With optB88-vdW//r2SCAN+rVV10, we obtain for bis(cyclopentadienyl)cobalt adsorbed on amorphous Si3N4 with 4.3 NH2 and 4.3 NH per nm² (1.16 nm² cell) (remark: not checked against measurements; one patch of a glass that a learned potential made; the slab has a lower form) an adsorption energy of the intact molecule, negative when bound of -0.83 eV.
With GGA-PBEsol, we obtain for cubic Si (Fd-3m) (in tension along [211], other stresses relaxed) (remark: the same calculation in r2SCAN missed its lab check) a theoretical tensile strength, taken at the first true-stress peak of 20.3 GPa.
Calculations on an O atom (bonded to 2 Hf at 2.08 to 2.23 Å and 2 Zr at 2.14 to 2.27 Å; 2.6 Å from the defect's centre; 5.1 Å into the orthorhombic Hf0.5Zr0.5O2 from the interface) at an O vacancy (charge +2; 5.7 Å into the orthorhombic Hf0.5Zr0.5O2 from the interface) in a stack of orthorhombic Hf0.5Zr0.5O2(100) on amorphous SiO2 with r2SCAN ΔSCF on HSE06 geometries (remark: atoms' shifts narrowly missed their lab check; one small model of the interface; the alloy is an ordered stand-in; atoms move off their sites; the defect has rebonded away from its first site) yield a XPS binding-energy shift of O 1s from the same atom's defect-free value of 0.39 eV.
Calculations on the reaction O-Hf(NEtMe)3* + H2O → O-Hf(NEtMe)2(OH)* + HNEtMe (co-reactant's ligand exchange; following O-H* + Hf(NEtMe)4 → O-Hf(NEtMe)3* + HNEtMe; the grafted Hf is bonded to one O and one OH of the surface) on α-cristobalite SiO2(101) with 4.9 single silanols per nm² (1.63 nm² cell) with ωB97M-V//r2SCAN+rVV10 (remark: not checked against measurements) yield an adsorption energy before reaction (negative if bound) of -0.63 eV and a reaction energy from separated reactants to separated products of -0.58 eV.
With ωB97M-V//PBE0-D3(BJ), we obtain for the gas-phase reaction W(iPr)F5 → WF5 + iPr a bond dissociation energy at 298 K (as an enthalpy) of 174.7 kJ mol⁻¹, a ΔG (298 K, 1 bar) of 112 kJ mol⁻¹, a ΔG (500 K, 1 bar) of 70 kJ mol⁻¹ and a ΔG (700 K, 1 bar) of 28 kJ mol⁻¹.
Calculations on an In atom (bonded to 6 O; 2.59 Å from the defect) at interstitial H (charge +1; as a hydroxyl; nearest metals Ga at 2.3 Å, In at 2.6 Å, Ga at 2.6 Å, Zn at 2.7 Å and Ga at 2.9 Å) in amorphous InGaZnO4 with r²SCAN (remark: such values missed their lab check, which had only other elements; a learned potential made the glass) yield a ¹¹⁵In NMR quadrupolar coupling parameter C_Q of 173 MHz and an electric field gradient asymmetry parameter of 0.45.
With RPBE//rev-vdW-DF2, we obtain for atomic Cl adsorbed on Mo(321) precovered with 9.0 Cl per nm² (1.11 nm² cell) (remark: the same calculation in rev-vdW-DF2 missed its lab check on clean surfaces; the layer rearranges into a higher form than its reference, and a lower one may exist) an E_ads (negative if bound) of -2.50 eV and an adsorption energy difference from the bare surface (positive if weaker) of 1.78 eV.
With RPBE//r2SCAN+rVV10, we obtain for the etch step *NH2 + *NH → *N + NH3(g) (NH3 forming from NH2 and a neighbouring NH; once the site has reacted with 3 HCl) on bare TiN(100) surface (1.16 nm² cell) (remark: not checked against measurements; the initial surface has a lower form; the initial surface may have a lower form) a reaction energy with the separated products as the final state of -1.03 eV.
Calculations on a free-standing 1.16 nm thick (100) film of cubic Nb (Im-3m) (7 atomic layers, 300 K, current along [001]) with PBEsol on rescaled r2SCAN geometries (remark: not checked against measurements) yield a ballistic-limit G/W of 17.6 G₀/nm, a ballistic conductance per unit cross-sectional area of 1.19 ×10¹⁵ S/m², an area-normalized ballistic conductance relative to bulk of 0.600 and a relative conductivity σ/σ_bulk (constant-τ approximation, same τ for both) of 0.462.
Calculations on BN(C(CH3)(NCH3))(CH3)* → Me-amd* + B* on Ru(0001) (Me-amd: N,N'-dimethylacetamidinate) with rev-vdW-DF2 (remark: this method missed its lab check) yield a reaction barrier measured from the adsorbed reactant of 1.12 eV.
Calculations on gaseous PdH2 (name: palladium dihydride) with B2GP-PLYP-D3(BJ)//ωB97X-D3(BJ) (remark: not checked against measurements) yield an E(neutral) − E(anion) at the anion's equilibrium geometry of 2.69 eV.
With transition-state theory on ωB97M(2)//PBE0-D3(BJ), we obtain for the gas-phase reaction Bi(NMe2)3 + H2O → Bi(NMe2)2(OH) + HNMe2 (remark: not checked against measurements; the barrier from the reactants' complex may be much higher) a common logarithm of the pseudo-unimolecular rate constant in s⁻¹ at 200 °C with the co-reactant at 100 Pa of 2.0, a common logarithm of the pseudo-unimolecular rate constant in s⁻¹ at 300 °C with the co-reactant at 100 Pa of 2.2 and a common logarithm of the pseudo-unimolecular rate constant in s⁻¹ at 400 °C with the co-reactant at 100 Pa of 2.3.